Computed values

compound; case; method; result
pristine (10-10) facet of AlN; "reaction PH3(g) → PH2* + H* (dissociative adsorption; PH2 goes to the Al atom and H to the N atom) at two bonded surface atoms (bare Al and bare N), cell area 1.23 nm²"; r2SCAN+rVV10; "TS bond length of the new P-Al bond 3.00 Å; TS bond length of the new H-N bond 1.54 Å; TS bond length of the scissile P-H bond 1.71 Å; lower bound on the imaginary frequency of the transition state 1201 cm⁻¹"
pristine (110) facet of AlAs; "reaction PH2C(CH3)3(g) → PHC(CH3)3* + H* (dissociative adsorption; PHC(CH3)3 goes to the Al atom and H to the As atom) at two bonded surface atoms (bare Al and bare As), cell area 1.36 nm²"; r2SCAN+rVV10; "TS bond length of the new P-Al bond 2.37 Å; TS bond length of the new H-As bond 1.69 Å; TS bond length of the scissile P-H bond 1.91 Å; lower bound on the imaginary frequency of the transition state 690 cm⁻¹"